Simulation summary

formula, space group, theory, calculated least direct gap with spin-orbit coupling [eV]
K2PbSnTe4, I-42m, r2SCAN+rVV10, 1.16
Ga2TeSe2, Cc, r2SCAN+rVV10, 0.73